Simulation summary

crystal	symmetry	system	functional	energy relative to the unstrained cell [meV/atom]	uniaxial stress, positive in tension [GPa]
C	R-3m	+1% uniaxial strain along [11-20]	rVV10	2.765	9.691